Simulation summary

Formula; Symmetry; System; Theory; Remark; ¹⁷O isotropic hyperfine coupling constant [MHz]; Anisotropic part b of the ¹⁷O hyperfine interaction (A∥ = a_iso + 2b) [MHz]; ¹⁷O quadrupolar coupling constant C_Q [MHz]; EFG asymmetry parameter η; N↑ − N↓ in the atom's Voronoi cell [electrons]; s-orbital spin population in the atom's PAW sphere [electrons]
α-quartz SiO2; P3221; vacancy of Si, charge -3, spin 1/2, about C1 symmetry, nucleus: O with 1 Si at 1.61 Å, with the most spin; DFT-HSE06; HSE06, which gave the structure, may spread the hole too far; -70.5; -104; -11.1; 0.61; 0.683; 0.013